Formula, Space group, Case, Method, Remark, Result
4H-silicon carbide, -, "B(C)–O(i) center, 4H polytype, charge +1, Cs symmetry, local vibrational mode: the 4th highest of 4, in a phonon gap", DFT-r2SCAN, "its lab check passed, but had no case like this", isotope shift of the harmonic wavenumber (¹³C in place of ¹²C at a nearby C) -7.0 cm-1
"PH2(ads) → PH(ads) + H(ads) on NiSi(010) (Ni/Si termination, b < a < c)", -, -, rev-vdW-DF2, -, "P–H distance in the transition state, breaking bond 1.73 Å; transition-state imaginary-mode wavenumber with immobile slab atoms, sign dropped 347 cm^-1; Bader charge on the adsorbate in the transition state (net) -0.78 e; ΔZPE‡ (forward) -0.10 eV"
abstraction reaction ScCl3 + CH3 → ScCl2 + CH3Cl in the gas phase, -, -, transition-state theory with Eckart tunneling on CCSD(T)//ωB97X-D3(BJ), "not checked against measurements; in ωB97M-V at 300 °C it's limited by the products' separation, so only an upper bound; its basis overbinds saddles with such heavy atoms, so the barrier is probably too low", common logarithm of the high-pressure limiting rate coefficient in cm³ molecule⁻¹ s⁻¹ at 100 °C -33.4; common logarithm of the high-pressure limiting rate coefficient in cm³ molecule⁻¹ s⁻¹ at 200 °C -28.4; common logarithm of the high-pressure limiting rate coefficient in cm³ molecule⁻¹ s⁻¹ at 300 °C -25.2; common logarithm of the high-pressure limiting rate coefficient in cm³ molecule⁻¹ s⁻¹ at 400 °C -22.9
bixbyite indium oxide, -, "point defect Ta(In), 1 × 10²⁰ cm⁻³ defects in the +2 charge state on C2 indium sites, excluding phonon scattering by free carriers", HSE06 (partly with r2SCAN force constants) + T-matrix and Boltzmann transport, the same calculation in r2SCAN missed its lab check on dopants that give free carriers, mean inverse phonon lifetime at 0.5 THz from the defect mass difference alone 0.0050 ns⁻¹; mean inverse phonon lifetime at 1 THz from the defect mass difference alone 0.086 ns⁻¹; mean inverse phonon lifetime at 1.5 THz from the defect mass difference alone 0.53 ns⁻¹; mean inverse phonon lifetime at 2 THz from the defect mass difference alone 2.4 ns⁻¹; mean inverse phonon lifetime at 3 THz from the defect mass difference alone 19 ns⁻¹; mean inverse phonon lifetime at 4 THz from the defect mass difference alone 23 ns⁻¹
β-Si3N4, P63/m, "N on Si's site, charge -3, C1 symmetry, atom: the defect's N, with 2 N and 1 Si as neighbours", DFT-r2SCAN, further local modes may be missing, Einstein wavenumber ν̃_E in the stiffest direction with the remaining atoms held fixed 651 cm^-1; middle principal Einstein frequency of the atom with the rest of the lattice held fixed 575 cm^-1; Einstein wavenumber along the softest principal axis (all other atoms fixed) 395 cm^-1
gaseous TeEt2, -, name: diethyltellurium, ωB97M-V//ωB97X-D3(BJ), -, Te 5p weight in the hole orbital created by vertical ionization 94 %; hole-orbital RMS radius (vertical ionisation) 1.7 Å
CuBe2, #227, "(001) single crystal, in-plane transport perpendicular to [110], fully diffuse surface scattering (p = 0)", r2SCAN + a Boltzmann size-effect model, not checked against measurements; its bulk resistivity comes from a calculation that missed its lab check, "film resistivity ρ at t = 5 nm, T = 295 K 17.2 μΩ-cm; film resistivity ρ at t = 10 nm, T = 295 K 11.4 μΩ-cm; film resistivity ρ at t = 20 nm, T = 295 K 8.19 μΩ-cm"
antipolar Pbca phase of HfO2, -, "in-plane lattice fixed to the polar phase's (011) plane at +3% biaxial strain, most stable orientation of this phase", HSE06 on r2SCAN+rVV10 geometries, not checked against measurements, energy relative to the polar orthorhombic Pca2_1 film 12.7 meV per formula unit
bare anatase TiO2(101) slab, -, "ordered monolayer of the carboxylic acid C9H18O2 (R-COOH → RCOO* + H*, R = octyl, H* on a surface anion)", rev-vdW-DF2, "this kind of calculation missed its lab check; at one density or more, protons moved, so the layer isn't quite the equation's product", "energetically most favorable coverage on a per-molecule basis (out of 2.58, 3.45 and 5.17) 2.58 molecules/nm²"
wurtzite AlN, P63mc, "O on N's site next to O on N's site, in its lowest form at each charge", DFT-HSE06, not checked against measurements, charge-state transition level (-2/0) referenced to the VBM 5.45 eV; linear pressure coefficient of ε(0/-2) − E_VBM 16 meV/GPa; pressure coefficient of E_C − ε(0/-2) 28 meV/GPa
formation of MoO(SiH2ClO)Cl3 from MoO2Cl2 and SiH2Cl2 via gas-phase addition, -, -, ωB97X-D3(BJ), -, net charge on the Mo atom in reactant 1 by Hirshfeld partitioning 0.89 e; d(Si–Cl) of the reacting bond in the second reactant 2.04 Å; Mayer bond order (MBO) of the reactive Si–Cl bond in the second reactant 1.18; Si Hirshfeld charge (reactant 2) 0.35 e
free-standing (001) slab of tetragonal (P42/nmc) Hf0.5Zr0.5O2 with 4 cation layers, -, "indices based on a 3.6 × 3.6 × 5.2 Å unit cell, layered Hf/Zr ordering, 2 adsorbed H2O per face, 26 Å² surface cell", PBEsol on r2SCAN+rVV10 geometries, not checked against measurements, energy of the parent bulk crystal relative to the bulk monoclinic (P21/c) phase 106.7 meV per cation
"Ni2Si(100) (δ phase, Ni termination) with Sn on one top-plane Ni site", -, axes chosen so that b < a < c, BEEF-vdW on rescaled rev-vdW-DF2 geometries, the same calculation in rev-vdW-DF2 missed its lab check on pure metals, energy of the impurity at this site relative to the same kind of site 4.4 Å deep (negative means more stable here) -3.63 eV
the gas-phase dissociation SiBr → Si + Br, -, -, r2SCAN-D4//ωB97X-D3(BJ), not checked against measurements, BDE(0 K) 3.84 eV
Sr3Ti2O7 in the Ruddlesden-Popper structure with 2 substitutional Hf on the Ti sublattice per 2-formula-unit cell, -, "lowest arrangement found, stress-free, space group Cc, the ideal Ruddlesden-Popper cell's axes a ≤ b", DFT (LDA), "the same calculation in r2SCAN+rVV10 missed its lab check; the cell is polar, so this may be a frozen ferroelectric's response", "ω_soft (E ∥ a) 117 cm^-1; soft phonon frequency for polarization along b 117 cm^-1; soft-mode wavenumber along c 221 cm^-1; soft-mode fraction of the ionic dielectric tensor component ε_ion,aa 0.15; soft-mode fraction of the ionic dielectric constant along b 0.15; relative contribution of the soft mode to the lattice dielectric constant along c 0.14"
amorphous InGaZnO4 with a low mass density of 4.75 g cm⁻³, -, "O atom (bonded to 2 In and 1 Ga; 3.99 Å from the defect) at interstitial H (charge -1; as a hydroxyl; nearest metals Ga at 2.4 Å, Zn at 2.6 Å, In at 2.6 Å, Ga at 3.0 Å and Ga at 3.1 Å)", DFT-r2SCAN, "not checked against measurements; a learned potential made the glass; metals trap two of the electrons, and in HSE06 such forms are almost never as stable as charge +1; includes a lasting rearrangement of the glass; without the cell's charged background, about 0.2 eV higher per unit of positive charge; with the core hole its sign may differ", "O 1s BE shift (initial state only) vs. mean O BE of the defect-free film -0.18 eV; ΔE_B(O 1s, initial state) with respect to the same site in the defect-free cell 0.24 eV"
cubic gallium arsenide, -, "point defect Nb(Ga), charge state 0, 2 unpaired spins", r2SCAN + T-matrix and Boltzmann transport, this method missed its lab check; leaves out scattering by the defect's spin or reorientation, "κ_ph (T = 300 K, n_def = 1 × 10¹⁷ cm⁻³) 42.5 W/m-K; κ_L at 300 K with 1 × 10¹⁸ defects/cm³ 42.4 W/m-K; lattice heat conductivity for 1 × 10¹⁹ defects per cubic centimeter at 300 K 40.7 W/m-K; κ_latt(300 K) at a defect concentration of 1×10²⁰ cm⁻³ 31.4 W/m-K; phononic thermal conductivity at 300 K with 1 × 10²¹ defects per cubic centimetre 15.4 W/m-K"
gas-phase dissociative electron attachment e⁻ + MoCp(NO) → MoCp + NO⁻, -, -, PBE0-D3(BJ)//ωB97X-D3(BJ), not checked against measurements; a ground state's spin is unsure, minimum energy thermochemically required for the reaction at 0 K 3.30 eV
diamond cubic silicon, -, "Zn(Si)–V(Si) center, spin magnetic moments of 1 and 2 μB in charge states -1 and -2, respectively, metastable in charge state -2", DFT-HSE06, it has rearranged away from the named sites; the spin is unsure, charge-state transition level (-2/-1) referenced to the VBM 0.96 eV; charge-state transition level (-2/-1) under the CBM 0.17 eV
gas-phase reaction PH2Ph → PH2 + Ph, -, -, ωB97M-V//PBE0-D3(BJ), not checked against measurements; a structure keeps a stray imaginary mode, BDE_298 349.9 kJ mol⁻¹; reaction free energy at 298 K and 1 bar 304 kJ mol⁻¹; reaction free energy at 500 K and 1 bar 271 kJ mol⁻¹; reaction free energy at 700 K and 1 bar 239 kJ mol⁻¹
clean TiO2-terminated (001) surface of tetragonal SrTiO3, -, "etch step CH3Cl(g) → CH3 (on 1 O) + Cl (on 1 Ti) (CH3Cl breaking its C-Cl bond), A = 1.21 nm² per surface cell", ωB97M-V//r2SCAN+rVV10, not checked against measurements, reactant adsorption energy before reaction (negative means binding) -0.67 eV; reaction energy referenced to the separated reactants -1.53 eV
non-crystalline SiO2 with 4.1 surface OH groups per square nanometer, -, "H2O adsorbed on a full inhibitor layer of ethanol (bound by EtOH + OH* → C2H5O* + H2O; 3.4 per nm²), slab cell with a surface area of 1.45 nm²", transition-state theory on optB88-vdW//r2SCAN+rVV10, r2SCAN+rVV10 missed its lab check on layers' densities and losses; one patch of a glass that a learned potential made; the slab has a lower form, Arrhenius activation energy of molecular desorption at 250 °C 0.50 eV; log10 of the first-order rate constant for molecular desorption in s⁻¹ at 150 °C 10.5; log10 of the first-order rate constant for molecular desorption in s⁻¹ at 250 °C 11.7; log10 of the first-order rate constant for molecular desorption in s⁻¹ at 350 °C 12.4; log10 of the first-order rate constant for molecular desorption in s⁻¹ at 450 °C 13.0
amorphous ternary oxide containing indium and gallium in a mole ratio of 3 to 1, -, "O atom (of a hydroxyl; neighbours In at 2.10 Å (which has 5 O), In at 2.24 Å (6 O); H at 0.982 Å; 0.98 Å from the defect) at interstitial H (charge -1; as a hydroxyl; nearest metals In at 2.5 Å, In at 2.5 Å, In at 2.8 Å, In at 3.0 Å and In at 3.1 Å)", LAK ΔSCF on r2SCAN geometries, "a learned potential made the glass; it may ionize in a larger cell; metals trap two of the electrons, and in HSE06 such forms are almost never as stable as charge +1; includes a lasting rearrangement of the glass; without the cell's charged background, about 0.2 eV higher per unit of positive charge", O 1s binding energy relative to the average for oxygen in the defect-free film 0.66 eV
gaseous CoCl2(NCMe)⁺, -, "quintet, cation of: (acetonitrile)dichlorocobalt", ωB97M-V//ωB97X-D3(BJ), "the triplet is spin-contaminated, so the true gap may differ much", E_el(S = 1) − E_el(S = 2) 0.36 eV